B3LYP-D4/C-PCM run on aqueous cleavage of the Si-H bond of Si-H at a corner of a ten-atom cage cut from silicon and capped with H, as on a (111) face (a cluster model of silicon) by F⁻ with NH4⁺, 3 further explicit waters, etchant at 1 mol/L, its parts already together, associative path (remark: this method missed its lab check) finished: Gibbs free energy at 25 °C of the upper point relative to the lower point (points taken from the ωB97M-V barrier) = 153.1 kJ mol⁻¹
r²SCAN+rVV10 run on hydroxylated α-cristobalite SiO₂(101) (single silanols, 4.9 OH/nm²), band of the scissor of OH2 bonded to La (one mode per cell) at the reacting site after the step La-O-H* + Hf(NMe2)4 → La-O-Hf(NMe2)3* + HNMe2 (earlier: LaCp3 binds at O-H and loses Cp as CpH, then H2O replaces the grafted group's Cp with OH, releasing CpH (twice)), 1.6 nm² cell (remark: such values missed their lab check in r2SCAN+rVV10; other bonds also changed, which the equation doesn't show; the product may have lower forms) finished: ω_harm = 1609 1/cm, harmonic wavenumber after deuteration (H → D) = 1174 1/cm
r²SCAN+rVV10 run on wurtzite-type ZnO containing In at 8.33% of cation sites and charge-balancing cation vacancies at 4.17% of cation sites, stress-free, one quasi-random Zn42In4O48 cell (remark: not checked against measurements) finished: static dielectric constant in the c-plane, strain-clamped = 8.91, clamped static relative permittivity along the c axis = 11.92
r²SCAN+rVV10 run on bare molybdenum (110) substrate, band of the antisymmetric Mo-O stretch of O bonded to three Mo (the lower in wavenumber of 2 such; one mode per cell) at the reacting site after the step OMe* → O* + CH3* (earlier: OMe is adsorbed alone), 1.1 nm² cell (remark: not checked against measurements; the product may have lower forms) finished: absolute IR intensity A per cell (E-field perpendicular to the surface) = 0.0 km/mol
G0W0@ωB97X-D3(BJ)//ωB97X-D3(BJ) run on gaseous Cu(acac)(py), name: (acetylacetonato)(pyridine)copper (remark: not checked against measurements) finished: binding energy of occupied level 1 counted down from the HOMO, degenerate levels counted once = 6.8 eV, binding energy of occupied level 2 counted down from the HOMO, degenerate levels counted once = 7.6 eV, binding energy of occupied level 3 counted down from the HOMO, degenerate levels counted once = 8.0 eV, binding energy of occupied level 4 counted down from the HOMO, degenerate levels counted once = 8.2 eV, binding energy of occupied level 5 counted down from the HOMO, degenerate levels counted once = 9.5 eV, binding energy of occupied level 6 counted down from the HOMO, degenerate levels counted once = 10.1 eV
r²SCAN+rVV10 run on Si₃N₄ (amorphous, surface NH₂: 4.3 nm⁻², surface NH: 4.3 nm⁻²), etch step (*N)3Si(OH) + H2O(g) → (*N)2Si(OH)2 + *NH (H2O breaking the Si-N back bond, with a neighbouring group of the surface as the proton's relay), at the Si that starts bonded to O at 1.65, N at 1.73, N at 1.78 and N at 1.79 Å, whose 1.73 Å bond breaks, 1.16 nm² cell (remark: its edge-sharing tetrahedra may be unusually reactive; one patch of a glass that a learned potential made; one site of one small amorphous model; the surface is metastable, as it has a lower form) finished: change in outward dipole moment per cell from the initial surface to the adsorbed products = -0.10 e Å
B2GP-PLYP-D3(BJ)//ωB97X-D3(BJ) run on gas-phase ion-pair formation e⁻ + MnCp(CO)2(CNMe) → MnCp(CO)2⁺ + CNMe⁻ (as loosely held pieces) + e⁻, CNMe: methyl isocyanide (remark: not checked against measurements; the double hybrid and the other functionals disagree; a ground state's spin is unsure) finished: thermochemical reaction threshold ΔE(0 K) = 10.37 eV
r²SCAN on HSE06 geometries run on monoclinic HfO2 (P21/c), vanadium (V, which isn't a vacancy) on Hf's site, charge -1, spin 1, about C1 symmetry, nucleus: V with 7 O at 2.02 to 2.30 Å, part of the defect and with the most spin (remark: not checked against measurements) finished: ⁵¹V quadrupolar coupling constant = -4.48 MHz
HSE06 on r²SCAN+rVV10 geometries run on (Mg, Si) co-doped layered hexagonal GaN with 16.7% Mg and 16.7% Si on the cation sites, layers held flat, clamped to the wurtzite phase's (0001) plane at 0% biaxial strain, one quasi-random Ga32Mg8Si8N48 cell (remark: this method missed its lab check) finished: calculated bandgap energy (counting any defect levels) = 2.97 eV
PBEsol on HSE06 geometries run on ZrSiO₄ (I4₁/amd, #141), point defect Al_Si, charge 0, spin 1/2, about Cs symmetry, nucleus: Si with 4 O at 1.62 to 1.64 Å, 3.98 Å from the atom with the most spin (remark: a lower, rearranged state exists) finished: Voronoi atomic spin population ρ = 0.000 electrons
PBE0-D3(BJ)/SMD//B3LYP-D4 run on Si–Si bond breaking by F⁻ attack on SiH(SiH₃)₂-SiH₃ in water (cluster model for Si), 1 further explicit water, etchant at 1 mol/L, associative path (remark: this method missed its lab check; no saddle was found, so a constrained structure stands in for it; with so few waters the separated reactants lie too high, so the etchant seems too reactive) finished: Gibbs free energy of the first transition state (Si-F bond formation) relative to the separated reactants at 25 °C = 27.1 kJ mol⁻¹
r²SCAN+rVV10 on rescaled PBEsol geometries run on Pt (Fm3̄m, #225), surface step with line direction [010] on the (100) plane, unreconstructed, one layer high, from the vicinal (401) surface with terraces 7.8 Å wide (remark: this method missed its lab check) finished: step formation energy E_step per unit cell along the step = 236 meV, step formation energy β per unit length = 59.9 meV/Å
LAK on r²SCAN geometries run on In-Ga-O in the amorphous phase (In:Ga at. ratio 1:1), O atom (bonded to 1 In and 2 Ga; 2.68 Å from the defect) at interstitial H (charge -1; as H on metal; nearest metals Ga at 1.7 Å, Ga at 2.0 Å, In at 3.1 Å, In at 3.1 Å and In at 3.3 Å) (remark: such values missed their lab check; a learned potential made the glass; usually not the lowest form at this charge) finished: ¹⁷O quadrupolar coupling constant C_Q = 4.84 MHz
binary-encounter-Bethe (BEB) theory on G0W0 levels//ωB97X-D3(BJ) run on gaseous Zr(SH)2, name: bis(sulfanyl)zirconium (remark: not checked against measurements; a ground state's spin is unsure) finished: Maxwellian electron-impact ionization rate coefficient at T_e = 2 eV = 1.4e-15 m³/s, Maxwellian electron-impact ionization rate coefficient at T_e = 3 eV = 7.6e-15 m³/s, Maxwellian electron-impact ionization rate coefficient at T_e = 5 eV = 3.6e-14 m³/s, Maxwellian electron-impact ionization rate coefficient at T_e = 10 eV = 1.4e-13 m³/s
HSE06 on r²SCAN geometries run on amorphous oxide with a metal composition of In:Ga:Zn = 2:1:2, O atom (bonded to 2 In and 1 Ga; 2.71 Å from the defect) at interstitial H (charge -1; as a hydroxyl; nearest metals Zn at 2.4 Å, In at 2.5 Å, Zn at 2.6 Å, Zn at 3.0 Å and In at 3.0 Å) (remark: such values missed their lab check; a learned potential made the glass; it may ionize in a larger cell; metals trap two of the electrons, and in HSE06 such forms are almost never as stable as charge +1; includes a lasting rearrangement of the glass) finished: ¹⁷O quadrupolar coupling constant C_Q = 5.47 MHz
binary-encounter-Bethe (BEB) theory on G0W0 levels//ωB97X-D3(BJ) run on gaseous BMe2Br, name: bromodimethylborane (remark: not checked against measurements) finished: total electron-impact ionization cross section at 100 eV = 12.0 Å², total electron-impact ionization cross section at 200 eV = 9.17 Å², total electron-impact ionization cross section at 500 eV = 5.23 Å², total electron-impact ionization cross section at 1000 eV = 3.13 Å²
binary-encounter-Bethe (BEB) theory on G0W0 levels//ωB97X-D3(BJ) run on gaseous SbH2(SiMe3), name: dihydrido(trimethylsilyl)antimony (remark: this method missed its lab check) finished: maximum total EI cross section = 19.3 Å²
rev-vdW-DF2 run on the reaction Ti(CH3)2Cp2* + H* → Ti(CH3)Cp2* + CH4* on Si/Ti-terminated C54-TiSi2(131) (axes a < b < c) (remark: this method missed its lab check; only an estimate, as no saddle converged) finished: ΔE‡ from the separately adsorbed reactants = 1.05 eV
DFT-HSE06 run on 4H-SiC, (C_Si–Si_C) defect complex, 4H polytype, charge +1, spin 1/2, on the hexagonal site of C and the quasi-cubic site of Si, about Cs symmetry, nucleus: C with 4 Si at 1.85 to 1.90 Å, 3.2 Å from the atom with the most spin, mean of 2 alike finished: ¹³C isotropic hyperfine parameter a_iso = 4.59 MHz, dipolar ¹³C hyperfine coupling constant T (A∥ = a_iso + 2T) = 3.01 MHz, Voronoi atomic spin population ρ = 0.025 electrons, atomic s spin population ρ_s (PAW sphere) = 0.001 electrons, p-projected spin magnetization within the atom's PAW sphere = 0.015 electrons
r²SCAN+rVV10 run on rock salt-type GaN:Be,Ge (8.33% Be, 8.33% Ge, relative to all cations), stress-free, one quasi-random Ga40Be4Ge4N48 cell (remark: this method missed its lab check) finished: ΔE vs. wurtzite (B4) = 873.7 meV per formula unit
r²SCAN+rVV10 run on InMe3 adsorbed on bare Ni(100), coverage 1.04 per nm², intact (remark: at best metastable, as a reacted form is lower in r2SCAN+rVV10) finished: net QTAIM charge of the adsorbate = 0.03 e, ΔΦ_ads = -1.28 eV, absolute net spin population of the adsorbate from Hirshfeld analysis = 0.03 Bohr magnetons
one-shot HSE06 on r²SCAN+rVV10 orbitals and geometries run on vacuum-separated ZrO₂ (101) slab containing 6 cation planes and constructed from the tetragonal structure (space group P42/nmc), indexed on a 3.6 × 3.6 × 5.2 Å cell, with 2 H2O taken up on each face, doped with 2 Gd for Zr and 1 O vacancy per 45 Å² cell, dopants in the outermost cation layer (remark: not checked against measurements) finished: energy to dissolve cubic bixbyite Gd₂O₃ in the host and precipitate monoclinic ZrO₂ = -0.683 eV per Gd
ωB97X-D3(BJ) run on gaseous RuH(GeH3)(CO)4 finished: dipole moment = 1.78 D
DFT-r2SCAN run on amorphous Al2O3 between TaN(001) electrodes with 4.8 more O per nm², O atom (bonded to 3 Al at 1.75 to 1.80 Å; 2.6 Å from the defect's centre; 4.3 Å into the amorphous Al2O3 from the electrode's outer plane) at interstitial F (2.0 Å into the amorphous Al2O3 from the electrode's outer plane) in a stack (remark: one small model of the interface; the stack has a lower, rebuilt form) finished: ground-state Bader charge of O = -1.73 e, electron gain Δn at the core-hole site (bands within ~1 eV of E_F) = 0.00
PBEsol on r²SCAN geometries run on In interstitial in a-Zn₂SiO₄, charge +1, Fermi level at mid-gap, mean over cells' lowest sites (remark: not checked against measurements; a learned potential made the glass) finished: solution energy relative to bulk In = -0.37 eV, solution energy relative to a free In atom = -3.10 eV
rev-vdW-DF2 run on one Hf atom on suspended single-layer 1H-TaS₂ with one O substituting for S on the upper side, where it lands from above finished: Q_B(Hf) = 1.66 e, μ_Hf (Hirshfeld) = 0.00 Bohr magnetons, M_tot = 0.0 Bohr magnetons, shortest Hf-O distance = 1.96 Å, shortest Hf-S distance = 2.37 Å, shortest Hf-Ta distance = 2.90 Å
optB88-vdW//rev-vdW-DF2 run on SiH3 adsorbed on Ru(10-15) precovered with 5.9 Si per nm², 1.35 nm² cell (remark: the same calculation in rev-vdW-DF2 missed its lab check on clean surfaces) finished: formation energy relative to SiH₄(g) and H₂(g) = -2.18 eV
r²SCAN+rVV10//rev-vdW-DF2 run on the reaction RuCl2(CO)3* → RuCl2(CO)2* + CO* on Al-terminated RuAl(100) precovered with 3.7 C2H5 per nm², 1.07 nm² cell (remark: the same calculation in rev-vdW-DF2 missed its lab check on clean surfaces' barriers; it binds differently on the clean surface) finished: transition-state energy relative to that on the clean surface, both referenced to the gas phase = 1.02 eV
r²SCAN+rVV10 run on bare Ge(100) slab with p(2×2) dimer buckling, N atom (bonded to 2 C and Hf) of intact adsorbed HfCp(NMe2)3, coverage 0.78 per nm² (remark: partly dissociated, with a bond stretched by over 18%) finished: d_min(N–C) = 1.45 Å, longest N–C bond length = 1.46 Å, nitrogen–hafnium bond length = 2.08 Å, height above the topmost non-hydrogen atom of the adsorbate-free surface = 3.3 Å
DFT-r2SCAN run on zinc-blende GaAs, (As_Ga–Be_Ga) defect complex, charge -1 (remark: such values missed their lab check, which had only other elements; one k-point can split like atoms by about 0.3 eV) finished: initial-state Ga 2p core-level binding-energy shift relative to the perfect crystal, averaged over 2 atoms 3.5 Å from the defect center = -0.27 eV, initial-state Ga 2p core-level binding-energy shift relative to the perfect crystal, averaged over 2 atoms 4.4 Å from the defect center = -0.22 eV, initial-state Ga 2p core-level binding-energy shift relative to the perfect crystal, averaged over 2 atoms 5.2 Å from the defect center = -0.24 eV, Ga 2p binding energy shift relative to defect-free bulk in the initial-state approximation (single atom 5.9 Å from the defect centre) = -0.24 eV
PBE0-D3(BJ)/SMD//B3LYP-D4 run on F⁻-mediated scission, with NH₄⁺ present, of the Ge-Ge σ bond in GeH(OH)₂-GeH₃ in water (cluster model of germanium), 3 further explicit waters, etchant at 1 mol/L, its parts already together, direct path with no adduct (remark: this method missed its lab check; ωB97M-V's barriers for Ge and SiGe are far above those from measured etch rates) finished: ΔG‡ at 25 °C (maximum rise in G from the reactants or any prior minimum) = 119.2 kJ mol⁻¹, log10 of the per-bond transition state theory rate in s⁻¹ at 25 °C with 1 M preformed etchant complex = -8.1
DFT-r2SCAN run on amorphous oxide with a metal composition of In:Ga:Zn = 1:1:2, In atom (bonded to 6 O at 2.07 to 2.27 Å), defect-free, quenched sample 8 (remark: such values missed their lab check, which had only other elements; a learned potential made the glass) finished: C_Q (e²qQ/h) of ¹¹⁵In = -159 MHz, η (EFG) = 0.85